near-interface V_Si at SiO2/relaxed Si0.5Ge0.5(001), 4.9 angstroms inside the Si0.5Ge0.5 from interface 2, at a site with 2 Ge and 2 Si bonds; TASK (remark: one site in one model; a nearby site is lower; a lower state of another sort isn't counted; not converged with the cell's size; the same calculation in HSE06 missed its lab check); effective U for charge state 0: 0.95 eV
GaN(10-10), with one F on each top Ga and one H on each top N, reacted Hf(NMe2)4 (turned into C8H25HfN4 (with H from the slab, on F)), coverage 1.01 per nm²; r2SCAN on r2SCAN+rVV10 geometries (remark: other products may be lower); ΔE_vac (adsorbate-covered minus adsorbate-free surface): -1.46 eV
diamond cubic elemental silicon in Fd-3m, Al interstitial, +2 charge state with 1 unpaired e⁻, excluding scattering by free carriers; HSE06 (partly with r2SCAN force constants) + T-matrix and Boltzmann transport (remark: the same calculation in r2SCAN missed its lab check on dopants that give free carriers; leaves out scattering by the defect's spin or reorientation); phononic thermal conductivity at 300 K with 1 × 10¹⁷ defects per cubic centimeter: 174 W/m-K; phonon thermal conductivity at 300 K and a defect density of 1 × 10¹⁸ cm⁻³: 172 W/m-K; kL (300 K, defect conc. 1e19 cm⁻³): 161 W/m-K; kph (300 K, defect conc. 1e20 cm⁻³): 115 W/m-K; lattice thermal conductivity at 300 K for a defect concentration of 1 × 10²¹ cm⁻³: 57.8 W/m-K
hydroxylated (-111) surface of monoclinic HfO2 with 2.3 terminal and 2.3 bridging OH groups per nm², C atom (in C8H10O2Ru; bonded to 3 C and Ru; one of 2 alike) of the adsorbed product of the step Ru(dmbd)(CO)3 → Ru(dmbd)(CO)2* + CO (dmbd = 2,3-dimethylbutadiene), adsorption density 0.76 nm⁻²; r2SCAN ΔSCF on r2SCAN+rVV10 geometries (remark: its lab check passed, but had no case like this; the product may have lower forms); C 1s binding energy (referenced to the vacuum level of the adsorbate-free surface, calibrated to one measured line): 289.92 eV
Mo(N(CH3)2)4 adsorbed on Si-terminated tetragonal MoSi2(112) precovered with 3.6 N(CH3)2 per nm², lateral cell area: 1.65 nm²; r2SCAN+rVV10//rev-vdW-DF2 (remark: the same calculation in rev-vdW-DF2 missed its lab check on clean surfaces; an adsorbed state may be short-lived; it binds differently on the clean surface); ΔΔE_ads vs. clean surface (positive = weaker binding): 2.61 eV
pristine Pt(111), ordered monolayer of the sulfonic acid C10H5F17O3S (R-SO3H → RSO3* + ½ H2, R = 1H,1H,2H,2H-perfluorodecyl); rev-vdW-DF2 (remark: this kind of calculation missed its lab check; at one density or more, includes a rearrangement of the surface); packing density with the lowest energy per molecule among 2.5, 3 and 3.75: 3.75 molecules/nm²
alpha-Al2O3 in R-3c, Cl on O's site next to a vacancy of Al, in its lowest form at each charge; DD-r2SCAN (remark: the supercell may bias an open shell's anisotropy; not checked against measurements); minimum eigenvalue of the elastic dipole tensor P(q = -1), electron chemical potential at the VBM (positive for a defect that expands the host): 11.4 eV; middle principal elastic dipole moment at charge -1, Fermi level at VBM (sign convention: positive expands the crystal): 15.5 eV; most positive principal value of the elastic dipole tensor for charge state -1, Fermi level pinned at the VBM (positive for an expansive defect): 24.2 eV
CrO2Cl2(g) + CH3CH(CH3)OH(g) → CrO2(CH3CH(CH3)O)Cl(g) + HCl(g); PW6B95-D3(BJ)//ωB97X-D3(BJ) (remark: the same calculation in ωB97M-V missed its lab check on transition metals' reaction enthalpies); ΔrH(298 K): -12.2 kJ/mol
HfN in Fm-3m, in tension along [111], other stresses relaxed; DFT (r2SCAN) (remark: past the first instability in r2SCAN); true stress at 50% elongation: 96.4 GPa
Ru2Al3 in I4/mmm, vacancy-mediated Pt diffusion, Pt on an Al site next to an Al vacancy, the lowest-energy complex having Pt shifted to Ru's site, μ limits set by elemental references or spontaneous vacancies, other phases excluded; RPBE on r2SCAN geometries (remark: the same calculation in r2SCAN missed its lab check; an upper bound; diffusion in real samples may be far faster); Ea for diffusion, equilibrium cv, Ru-rich: 2.43 eV; Ea for diffusion, equilibrium cv, Al-rich: 3.55 eV
conversion of adsorbed C2H5 and adsorbed oxygen into adsorbed C2H4 and adsorbed OH on Rh(100); RPBE//rev-vdW-DF2 (remark: a lower path, on which other bonds change too, may exist); barrier height from the separately adsorbed reactants: 0.78 eV
a-GaZnO (Ga:Zn = 1:2), O atom (bonded to 1 Ga and 2 Zn; 2.45 Å from the defect) at interstitial H (charge -1; as a hydroxyl; nearest metals Zn at 2.2 Å, Zn at 2.4 Å, Zn at 2.4 Å, Zn at 2.4 Å and Zn at 2.7 Å); DFT (r2SCAN) (remark: such values missed their lab check; a learned potential made the glass; metals trap two of the electrons, and in HSE06 such forms are almost never as stable as charge +1; includes a lasting rearrangement of the glass); C_Q (e²qQ/h) of ¹⁷O: 4.22 MHz; quadrupole asymmetry parameter η: 0.48
initially clean (100) surface of cubic TaN after 10.4 N per nm² were each replaced by 2 O, reaction N(surface) + O2(g) → 2 O(surface) + 1/2 N2(g), A = 0.77 nm² per surface cell; rev-vdW-DF2//r2SCAN+rVV10 (remark: not checked against measurements; a rebuilt layer, which a real surface needn't reach; r2SCAN+rVV10's magnetism here may be an artefact; the slab may be too thin; the starting surface has a lower form); cumulative average reaction energy up to this coverage, starting from zero: -6.38 eV
amorphous In-Ga-Zn-O (In:Ga:Zn = 2:1:3), O atom (bonded to 3 In and 1 Zn; 2.82 Å from the defect) at an O vacancy (charge 0; the missing O was bonded to 2 In, 1 Ga and 1 Zn; nearest metals In at 1.7 Å, Zn at 1.9 Å, Ga at 2.1 Å, In at 2.7 Å and Zn at 3.7 Å); DFT (r2SCAN) (remark: not checked against measurements; a learned potential made the glass; with the core hole its sign may differ); O 1s BE shift (initial state only) vs. mean O BE of the defect-free film: -0.09 eV; change in the atom's initial-state O 1s binding energy on introducing the defect: -0.03 eV
Zn(C2H5)2 + (CH3)3CNH2 → Zn((CH3)3CNH)(C2H5) + C2H6 (protonolysis, gas phase); ωB97X-D3(BJ); molar reaction entropy ΔrS at T = 298 K and p = 1 bar: -18.8 J/(mol K); ZPE correction to ΔH_rxn: -1.6 kJ/mol
Ru(0001) + 4.0 O nm⁻² (terrace), etch step *RuO3 + *O → RuO4(g) (the Ru is an adatom, and takes O from the terrace), A = 1.01 nm² per surface cell; r2SCAN+rVV10 (remark: other bonds change too); zero-point correction to the reaction energy to the separated products: 0.02 eV
interstitial H at the coincidence interface of Si-terminated NiSi2(111) with O-terminated α-quartz SiO2(0001), solute coverage 1 atom per 0.88 nm², 7:4 coincidence cell, 19.1° rotation, SiO2 strained 2.4% and 2.4%; RPBE (remark: not checked against measurements; an idealized interface, with no sites tried inside the SiO2; the partner has distorted); ΔE_seg for the preferred segregation site, vs an interstitial site in bulk NiSi2 (<0 = bound): -1.81 eV
the reaction tmeda* → CH3N(CH2)CH2CH2N(CH3)CH3* + H* on Al-terminated Ni2Al3(10-11), tmeda: tetramethylethylenediamine; r2SCAN+rVV10//rev-vdW-DF2 (remark: not checked against measurements); ΔEr (each adsorbed species calculated separately): -0.56 eV
amorphous In-Ga-Zn oxide (In:Ga:Zn = 2:1:1), Zn atom (bonded to 5 O; 3.70 Å from the defect) at an O vacancy with one H 2.1 Å away (charge -1; as H on metal; the missing O was bonded to 2 In and 1 Ga; the metals nearest to the vacant site are Ga at 1.5 Å, In at 1.7 Å, In at 2.3 Å, Ga at 3.8 Å and In at 3.9 Å); DFT (r2SCAN) (remark: not checked against measurements; a learned potential made the glass; metals trap two of the electrons, and in HSE06 such forms are almost never as stable as charge +1; without the cell's charged background, about 0.2 eV higher per unit of positive charge; with the core hole its sign may differ); Zn 1s BE shift (initial state only) vs. mean Zn BE of the defect-free film: -0.24 eV; change in the atom's initial-state Zn 1s binding energy on introducing the defect: -0.20 eV
amorphous carbon-doped silicon oxide (SiCOH) with a methyl/Si molar ratio of unity (represented by Si22C22O33H66), reaction Si-O + CH3OH → Si-OCH3 + H-O of one molecule with one Si-O bond, attack on Si bonded to 3 O and 1 C, cleaving one typical 1.62 Å bond to O that bridges 2 Si at 132°; r2SCAN+rVV10 (remark: the glass is a bond-switching model); zero-point contribution to the precursor-state energy (referenced to the gas-phase molecule and pristine glass): 0.04 eV; ZPE of the transition state minus that of the free gas and the empty glass: -0.06 eV; zero-point contribution to the energy of reaction (referenced to the isolated molecule and pristine glass): 0.06 eV
amorphous In-Ga-Zn oxide (In:Ga:Zn = 3:2:1), O atom (neighbours Ga at 1.81 Å (which has 4 O), In at 2.11 Å (5 O), In at 2.16 Å (6 O)), defect-free, quenched sample 3, 1 eV broadening, energy scale calibrated to ZnO's measured peak; LAK with a full core hole on r2SCAN geometries (remark: not checked against measurements; a learned potential made the glass); O K-edge absorption cross section at the 1st of 3 peaks: 0.97 Mb; O K-edge XAS intensity at the top of peak 2 of 3 (as a cross section): 0.87 Mb; O K-edge NEXAFS cross section at the 3rd of 3 maxima: 0.80 Mb
titanium silicocarbide in P6_3/mmc, vacancy-mediated Ge diffusion, on the Si sublattice, in a pair with one Si vacancy; RPBE on r2SCAN geometries (remark: the same calculation in r2SCAN missed its lab check); activation energy of diffusion at a fixed vacancy concentration: 0.68 eV
amorphous In-Ga-Zn oxide (In:Ga:Zn = 1:3:2), O atom (neighbours Ga at 1.92 Å (which has 4 O), Ga at 1.94 Å (4 O), Zn at 2.01 Å (3 O), Zn at 2.07 Å (4 O); 3.51 Å from the defect) at an O vacancy holding one H (charge +1; as H on metal; the missing O was bonded to 1 Ga and 3 Zn; nearest metals Zn at 1.9 Å, Zn at 1.9 Å, Ga at 2.4 Å, Zn at 3.0 Å and Ga at 3.4 Å); HSE06 on r2SCAN geometries (remark: such values missed their lab check; a learned potential made the glass); C_Q (e²qQ/h) of ¹⁷O: 2.71 MHz; quadrupole asymmetry parameter η: 0.67
α-cristobalite SiO2(101) with 2.4 OSiMe3 and 2.4 OH per nm², surface Si atom (bonded to O and 2 C, and to O of the adsorbate; 1.4 Å below the adsorbate-free surface's top heavy atom) beside reacted HCHO (turned into C2H5O (with CH3 from the slab, on Si)), coverage 0.61 per nm²; PBEsol ΔSCF on r2SCAN+rVV10 geometries (remark: its lab check passed, but had no case like this; one of several forms of this termination; other products may be lower); Si 2p3/2 binding energy (referenced to the vacuum level of the adsorbate-free surface, calibrated to one measured line): 106.51 eV; Si 2p3/2 core-level shift with respect to the substrate line: -1.08 eV